First-principles data

1. triclinic Ti$_{4}$GeSi$_{7}$ [P$\bar{1}$], (2$\bar{1}$3) slab: DFT (r2SCAN) work function φ 4.48 eV
2. orthorhombic Hf$_{4}$Co$_{2}$In$_{5}$ intermetallic [Pbam], (100) slab: DFT (r2SCAN) work function φ 4.24 eV
3. rhombohedral Zn$_{2}$NiSeO$_{6}$ [R3]: r2SCAN+U shear modulus G 47 GPa, Young's modulus 129 GPa
4. monoclinic Ba$_{5}$Pd$_{3}$ intermetallic [C2/m], (110) slab: DFT (r2SCAN) DFT-r2SCAN adsorption energy of atomic hydrogen -0.60 eV, DFT-r2SCAN adsorption energy of atomic oxygen -2.54 eV, r2SCAN-calculated ΔΔE_ads(H − O) 1.95 eV